BEEF-vdW on rev-vdW-DF2 geometries run on bare Cu(111), ordered monolayer of the carboxylic acid C5H10O2 (R-COOH → RCOO* + ½ H2, R = butyl), 4.55 molecules per nm², 1 per cell (remark: not checked against measurements) finished: ΔE_rxn per molecule (vs uncoated surface + gas, negative if favourable) = -0.65 eV, bare-surface work function Φ0 = 4.97 eV
BEEF-vdW on rev-vdW-DF2 geometries run on adsorbate-free monoclinic HfO2(001) surface, ordered monolayer of the alcohol C8H18O (R-OH → RO* + H*, R = octyl, H* on a surface anion), Γ = 2.53 molecules nm⁻², 2/cell (remark: not checked against measurements) finished: ΔE_rxn per molecule (vs uncoated surface + gas, negative if favourable) = -2.14 eV
BEEF-vdW on rev-vdW-DF2 geometries run on bare (0001)-oriented α-Al2O3 substrate, ordered monolayer of the thiol C12H23F3S (R-SH → RS* + H*, R = 12,12,12-trifluorododecyl, H* on a surface anion), Γ = 3.41 molecules nm⁻², 2/cell (remark: not checked against measurements) finished: ΔE_rxn per molecule (vs uncoated surface + gas, negative if favourable) = -2.10 eV